compound	space group	system	method	remark	result
α-cristobalite SiO2(101) surface with 4.9 single silanol groups per nm²	-	N atom (in C12H31AlN3; bonded to 2 C and Al; accepting an H bond from O) of reacted Al(NEt2)3 (turned into C12H31AlN3 (with H from the slab, on O)), adsorbate coverage of 0.61 per nm²	HSE06 ΔSCF on r2SCAN+rVV10 geometries	not checked against measurements; other products may be lower	core-level N 1s binding-energy shift (relative to N bonded to 2 C and Al in gaseous Al(NEt2)3) 0.49 eV
surface decomposition of SiH2Cl* to SiHCl* + H* on the Si termination of CoSi2(111)	-	-	harmonic transition-state theory on optB88-vdW//rev-vdW-DF2	the same calculation in rev-vdW-DF2 missed its lab check on barriers	log10 of the forward rate constant in s⁻¹ (200 °C) 10.3; log10 of the forward rate constant in s⁻¹ (300 °C) 10.7; log10 of the forward rate constant in s⁻¹ (400 °C) 11.0; log10 of the backward rate constant in s⁻¹ (300 °C, per site at unit coverages) 8.6
Ge(100) (2×1) reconstructed surface with every dimer atom capped by one H	-	reaction Ge-H* + BuSH → Ge-SBu* + H2 (BuSH = butanethiol), cell footprint 1.28 nm², gas pressure set to 10 Pa	transition-state theory on HSE06-D3(BJ)//r2SCAN+rVV10	not checked against measurements	log10 of the rate constant of desorption of the gaseous product in s⁻¹ (250 °C) 12.6
amorphous InGaZnO4 of low density (4.75 g/cm³)	-	O atom (bonded to 1 In, 1 Ga and 1 Zn; 3.54 Å from the defect) at interstitial H (charge -1; as H on metal; nearest metals Ga at 1.6 Å, Zn at 2.1 Å, Ga at 3.2 Å, Zn at 3.4 Å and In at 3.7 Å)	LAK on r2SCAN geometries	such values missed their lab check; a learned potential made the glass; usually not the lowest form at this charge	quadrupole coupling C_Q of ¹⁷O 4.22 MHz
OH-terminated amorphous TiO2 (4.1 OH nm⁻²)	-	reaction O-H* + Ru(EtCp)2 → O-Ru(EtCp)* + EtCpH (Ru(EtCp)2 = bis(ethylcyclopentadienyl)ruthenium) at a full inhibitor layer of 3-hexyne (bound by hexyne + H* → C6H11*; 2.7 per nm²), less one molecule per cell,, cell footprint 1.46 nm², gas pressure set to 10 Pa	transition-state theory on optB88-vdW//r2SCAN+rVV10	not checked against measurements; an unconfirmed saddle; one patch of a glass that a learned potential made; the separated products may be too high; with estimated vibrations	log10 of the net rate per site in s⁻¹, ignoring competing reactions (150 °C) -11.7; log10 of the net rate per site in s⁻¹, ignoring competing reactions (250 °C) -8.8; log10 of the net rate per site in s⁻¹, ignoring competing reactions (350 °C) -7.7
surface reaction SiH3CH3(a) → SiH2CH3(a) + H(a) on the Si termination of TiSi(210) (unit cell axes b < c < a)	-	-	optB88-vdW//rev-vdW-DF2	the same calculation in rev-vdW-DF2 missed its lab check	activation barrier from the adsorbed reactant 0.28 eV; energy of the transition state relative to the gas-phase reactant -0.81 eV
single Mn atom on freestanding pristine monolayer 1T-HfSe2	-	at the energy maximum along the penetration reaction coordinate	r2SCAN+rVV10	-	distance from the sheet's mid-plane 0.00 Å; Bader charge of Mn 0.61 e; Hirshfeld moment of Mn 3.56 μB; net spin moment 3 μB; shortest Mn-Se distance 2.43 Å; shortest Mn-Hf distance 2.59 Å
amorphous In-Ga-Zn oxide (In:Ga:Zn = 5:1:3)	-	In atom (bonded to 4 O; to 5 O without the defect; 2.53 Å from the defect) at an O vacancy (charge 0; the missing O was bonded to 4 In; nearest metals In at 1.8 Å, In at 2.2 Å, In at 2.3 Å, In at 2.5 Å and In at 3.7 Å)	LAK on r2SCAN geometries	such values missed their lab check, which had only other elements; a learned potential made the glass	quadrupole coupling C_Q of ¹¹⁵In 304 MHz
pair of neutral N and Te atoms in vacuum	-	lowest state found, head-on (180° c.m. scattering), c.m. energies	scalar-relativistic CCSD(T)	not checked against measurements	distance of closest approach (at 1 eV) 1.507 Å; distance of closest approach (at 3 eV) 1.449 Å; distance of closest approach (at 10 eV) 1.326 Å; distance of closest approach (at 30 eV) 1.155 Å; distance of closest approach (at 100 eV) 0.911 Å; distance of closest approach (at 300 eV) 0.672 Å
the CsCl-type RuAl(110) / 12.7 Cl atoms per nm² / CsCl-type RuAl(110) junction	-	listed from the bottom up, close-packed rows parallel	PBEsol + Landauer transport	the same calculation in r2SCAN missed its lab check on sharp joins of pure metals; an idealized interface; tunneling, so only an order of magnitude	specific resistance 98.2 fΩ m²; mean electron reflection probability 99.3 %; Landauer conductance per area 0.01011 ×10¹⁵ S/m²
baddeleyite-type (P21/c) ZrO2 with Y substituting 6.25% of the cations, dopant-compensating vacancies on 1.56% of the O sites and additional uncompensated vacancies on 3.12% of the O sites	-	zero stress, one Zr30Y2O61 special quasirandom structure (SQS)	r2SCAN+rVV10	not checked against measurements	mean static permittivity (at fixed strain) 19.5; mean optical permittivity 5.21; lowest principal static permittivity (at fixed strain) 16.3; middle principal static permittivity (at fixed strain) 20.2; highest principal static permittivity (at fixed strain) 22.0
amorphous In-Ga-Zn oxide (In:Ga:Zn = 2:3:1)	-	O atom (bonded to 1 In and 2 Ga; 3.36 Å from the defect) at an O vacancy (charge 0; the missing O was bonded to 2 In and 1 Ga; nearest metals In at 2.2 Å, In at 2.3 Å, Ga at 2.9 Å, In at 3.0 Å and Zn at 3.4 Å)	HSE06 on r2SCAN geometries	such values missed their lab check; a learned potential made the glass; it may ionize in a larger cell; the sign means little, as η is near 1	quadrupole coupling C_Q of ¹⁷O -5.37 MHz
amorphous InGaZnO_x (In/Ga/Zn molar ratio 1/1/2)	-	O atom (neighbours Ga at 1.83 Å (which has 4 O), Zn at 2.16 Å (5 O), Zn at 2.18 Å (5 O), In at 2.19 Å (5 O); 3.35 Å from the defect) at an O vacancy (charge +2; the missing O was bonded to 2 In and 2 Zn; nearest metals Zn at 1.7 Å, In at 2.6 Å, Ga at 3.0 Å, Zn at 3.1 Å and Zn at 3.2 Å)	DFT (r2SCAN)	such values missed their lab check; a learned potential made the glass; includes a lasting rearrangement of the glass	quadrupole coupling C_Q of ¹⁷O 3.39 MHz; field-gradient asymmetry η 0.65
CH2CHCHCH2 on Si-terminated C54-TiSi2(111)	-	-	optB88-vdW//rev-vdW-DF2	the same calculation in rev-vdW-DF2 missed its lab check	adsorption energy (negative if bound) -1.21 eV; formation energy (against CH4(g) and H2(g)) 3.50 eV
regular Sn-Al bond with added H near the interface of amorphous Al2O3 on SnO(001)	-	in the SnO, 0.7 Å away from interface 1	TASK	one site in one model; the passivant doesn't stay bonded at the defect; the defect moves or rebonds away from this site; the same calculation in HSE06 missed its lab check	transition level above valence band of SnO (+1/-1) 0.22 eV
reaction of the H2F3⁻ anion with Si(OH)F2–OSiH3 (model compound for SiO2) that cleaves the Si–O linkage in water	-	1 M etchant, 3 more waters treated explicitly, associative channel	ωB97M-V/C-PCM//B3LYP-D4	this method missed its lab check; the change with temperature is unreliable	log10 of the Eyring rate per bond in s⁻¹ (80 °C, 1 mol/L of etchant) 6.6
GaN in the B4 (wurtzite) structure	-	(0001) thin film under -3% biaxial strain	DFT (r2SCAN)	the same calculation in r2SCAN+rVV10 missed its lab check	optical permittivity perpendicular to c 5.16; optical permittivity along c 5.58
cubic In2O3	-	Al-C pair (Al_In–C_O), charge +2, C1 symmetry, local vibrational mode: the 2nd highest of 7, an asymmetric O-C-O stretch	DFT (r2SCAN)	its lab check passed, but had no case like this; the structure may be metastable in r2SCAN	harmonic wavenumber 1368 cm-1; harmonic wavenumber (¹³C in place of ¹²C at the defect's C) 1332 cm-1
LuSi	Cmcm	interstitial Si	r2SCAN + transition-state theory with r2SCAN vibrations	this method missed its lab check on diffusion in compounds	log10 of the defect's own diffusion coefficient in cm²/s at 300 °C (along b) -13.4
gas-phase reaction CH2 → CH + H	-	-	a collision-limit estimate on ωB97M-V//PBE0-D3(BJ)	not checked against measurements	log10 of an upper bound on the high-pressure rate constant in s⁻¹ (200 °C) -30.5; log10 of an upper bound on the high-pressure rate constant in s⁻¹ (300 °C) -22.4; log10 of an upper bound on the high-pressure rate constant in s⁻¹ (400 °C) -16.7
amorphous In-Ga oxide (In:Ga = 3:1)	-	In atom (with a share of the trapped electrons; neighbours O at 2.09, 2.10, 2.13 and 2.37 Å; nearest metal In at 2.98 Å; 3.73 Å from the defect) at interstitial H (charge -1; as a hydroxyl; nearest metals In at 2.6 Å, In at 2.8 Å, In at 2.8 Å, In at 2.9 Å and Ga at 3.0 Å)	r2SCAN ΔSCF	not checked against measurements; a learned potential made the glass; the structure isn't a minimum in HSE06; it may ionize in a larger cell; metals trap two of the electrons, and in HSE06 such forms are almost never as stable as charge +1; includes a lasting rearrangement of the glass; without the cell's charged background, about 0.2 eV higher per unit of positive charge	core-level In 3d binding-energy shift (relative to its element's mean in the defect-free film) -0.15 eV
the reaction N(CH3)2* → CH3NCH2* + H* on Si-terminated Mo3Si(110)	-	-	optB88-vdW//rev-vdW-DF2	the same calculation in rev-vdW-DF2 missed its lab check	activation barrier from the adsorbed reactant 1.02 eV
a-In-Zn-O (cation ratio In:Zn = 1:5)	-	O atom (bonded to 2 In and 1 Zn; 3.70 Å from the defect) at interstitial H (charge +1; as a hydroxyl; nearest metals Zn at 2.4 Å, Zn at 2.4 Å, Zn at 2.6 Å, Zn at 2.7 Å and Zn at 2.7 Å)	LAK on r2SCAN geometries	such values missed their lab check; a learned potential made the glass	quadrupole coupling C_Q of ¹⁷O -4.55 MHz
tricarbonyl(1,3-cyclohexadiene)ruthenium adsorbed on hydroxylated monoclinic ZrO2(-111), with 4.5 bridging OH per nm²	-	coverage 0.75 per nm², intact	r2SCAN+rVV10	not checked against measurements	adsorption energy (negative if bound) -0.87 eV
a-In-Ga-O (cation ratio In:Ga = 1:2)	-	In atom (neighbours O at 2.09, 2.10, 2.16, 2.16 and 2.19 Å; nearest metal Ga at 3.33 Å; 4.75 Å from the defect) at an O vacancy (charge +1; the missing O was bonded to 1 In and 2 Ga; nearest metals Ga at 1.8 Å, Ga at 1.9 Å, In at 2.0 Å, Ga at 3.0 Å and Ga at 3.3 Å)	DFT (r2SCAN)	a learned potential made the glass; this form is never the stable one in HSE06	net s spin on the atom (in its PAW sphere) 0.003 electrons; net p spin on the atom (in its PAW sphere) 0.001 electrons; net d spin on the atom (in its PAW sphere) 0.000 electrons
clean Si(100)-p(2×2) with buckled dimers	-	C atom (bonded to H, 2 C and Zr; one of 5 alike) of intact adsorbed ZrCp(NMe2)3, adsorbate coverage of 0.85 per nm²	r2SCAN on r2SCAN+rVV10 geometries	partly dissociated, with a bond stretched by over 18%; less sure, as electrons probably drifted into a level that the hole pulls down	Bader charge of C (with the core hole, counting its charge) -1.30 e; adsorbate's gain of Bader electrons with the core hole (which overstates the charge transfer) 0.34
gaseous BH3(NH3)	-	name: amminetrihydridoboron	ωB97M-V//ωB97X-D3(BJ)	-	H 1s share of the orbital emptied by vertical ionization 55 %; B 2p share of the orbital emptied by vertical ionization 39 %; share of the orbital emptied by vertical ionization that lies outside the free atoms' occupied shells 5 %; root-mean-square radius of the orbital emptied by vertical ionization 1.4 Å
β-ZrF4(-111)	-	reaction Zr* + F* + SiBr4(g) → ZrBr* + SiFBr3(g) at a top Zr atom (originally bonded to 6 F), 1.80 nm² cell	ωB97M-V//r2SCAN+rVV10	not checked against measurements	reaction energy of the ligand's uptake -0.23 eV
gaseous CoH(CO)2⁺	-	doublet, cation of: dicarbonylhydridocobalt	ωB97X-D3(BJ)	-	zero-point energy 0.625 eV; lowest harmonic wavenumber 89 cm-1; highest harmonic wavenumber 2337 cm-1
CH2CNC* dissociation into CH2C* and CN* on the Co/Si-terminated CoSi(100) surface	-	-	rev-vdW-DF2	not checked against measurements	reaction energy (each species adsorbed separately) 0.43 eV
freestanding Hf0.5Zr0.5O2 membrane with (100) faces and 6 cation layers, derived from the polar oIII polymorph (Pca2_1)	-	alternating hafnium and zirconium planes, polar along c, strained -3% in both in-plane directions, both faces bare	r2SCAN+rVV10	not checked against measurements	mean bond length of O bound to 2 cations (at the polarization's positive face) 1.99 Å; mean Bader charge of O bound to 2 cations (at the polarization's positive face) -1.26 e; mean bond length of O bound to 3 cations (at the polarization's positive face) 2.05 Å; mean Bader charge of O bound to 3 cations (at the polarization's positive face) -1.30 e; mean bond length of O bound to 4 cations (at the polarization's positive face) 2.20 Å; mean Bader charge of O bound to 4 cations (at the polarization's positive face) -1.33 e
intermediate species in In–N bond rupture via F⁻ attack on In(OH)F(H2O)-NHIn(OH)2(H2O) (a molecular model of InN) in aqueous medium	-	3 further explicit waters, etchant at 1 mol/L, a path on which the metal first binds the new group; at this point: with the bond whole and a new group other than water on the metal	ωB97M-V/SMD//B3LYP-D4	-	In-N Wiberg bond order (bond to the leaving group) 0.42; intrinsic atomic orbital charge on the central In 1.56 e; intrinsic atomic orbital charge on the leaving N -1.01 e